Computed values

## AsBa₄ClTe₂ (space group P2/m, #10)
r2SCAN+rVV10 results
electron mass (along b): 0.31 m_e
electron mass (along [101]): 0.32 m_e
electron mass (along [10−1]): 1.2 m_e

## Bi₄Br₂O₉Te₂ (space group P4mm, #99)
r2SCAN+rVV10 results
electron mass (in the ab plane): 0.30 m_e
electron mass (along c): 0.37 m_e

## SbI3Cl8 (space group P-1)
r2SCAN+rVV10 results
electron mass (at 21° from [10−1]): 2.1 m_e
electron mass (at 19° from [101]): 2.8 m_e
electron mass (at 10° from b): 4.8 m_e

## HoRbSe₄Si (space group P2₁/m, #11)
r2SCAN+rVV10 results
electron mass (along b): 0.43 m_e
electron mass (at 2° from a): 0.64 m_e
electron mass (at 2° from the normal to the ab plane): 17 m_e

## Er₂HoLi₃Se₆ (space group C2/m, #12)
r²SCAN results
electron mass (along b): 0.40 m_e
electron mass (along a): 0.40 m_e
electron mass (normal to the ab plane): 0.55 m_e

## Br₆KNa₂Tl₃ (space group C2/m, #12)
r2SCAN+rVV10 results
electron mass (at 2° from c): 0.53 m_e
electron mass (along b): 0.72 m_e
electron mass (at 2° from the normal to the bc plane): 1.8 m_e

## manganese tungstate (space group P2₁/c, #14)
r2SCAN+U results
electron mass (along c): 0.32 m_e
electron mass (along b): 0.54 m_e
electron mass (normal to the bc plane): 6.9 m_e

## BaO₄OsRb₂ (space group I4̄, #82)
r²SCAN results
electron mass (in the ab plane): 1.1 m_e
electron mass (along c): 1.6 m_e